Computed values

Compound & Case & Method & Remark & Result \\
\hline
α-cristobalite SiO2(101) surface with 4.9 single silanol groups per nm² & band of the O-H stretch of OH bonded to Si (one mode per cell) at the reacting site before the step O-SiMe3* + SiH2(NEt2)2 → O-SiH2(NEt2)* + SiMe3(NEt2) (earlier: SiMe3(NMe2) binds at O-H and loses NMe2 as HNMe2), 1.6 nm² per periodic cell & r2SCAN+rVV10 & - & average interatomic distance in the bonds that stretch 0.963 angstrom; bond-projected interatomic force constant in Cartesian coordinates 48.9 eV/Å² \\
(0001) face of beta-Si3N4 carrying 6.0 NH2 sites and 6.0 NH sites per nm² & band of the Si-N stretch of NH2 bonded to Si (the lower in wavenumber of 2 such; one mode per cell) at the reacting site after the step N-HfCl(NH2)2* + NH3 → N-Hf(NH2)3* + HCl (earlier: HfCl4 binds at N-H and loses Cl as HCl, then NH3 replaces the grafted group's Cl with NH2, releasing HCl (twice)), 1.5 nm² per periodic cell & r2SCAN+rVV10 & the product may have lower forms & average interatomic distance in the bonds that stretch 1.745 angstrom; bond-projected interatomic force constant in Cartesian coordinates 18.1 eV/Å² \\
amorphous InGaZnO4 with 6.9 OH per nm² & band of the Ga-O stretch of O bonded to Ga and Si (mixed with the Si-O stretch of O bonded to Ga and Si; one mode per cell) at the reacting site before the step O-H* + O-SiH3* → (O)2SiH2* + H2 (earlier: SiH3(NiPr2) binds at O-H and loses NiPr2 as HNiPr2), 1.2 nm² cell & PBEsol & one small patch, and a learned potential made the glass & average interatomic distance in the bonds that stretch 1.796 angstrom \\